NiZn2Li3Na3O6 in P31m was studied in LDA (remark: doubtful: it includes the strain energy of another functional's geometry), where its mixing energy relative to NaLiZnO2 and NaLiNiO2 in the P3m1 structure equals 36.86 meV atom⁻¹.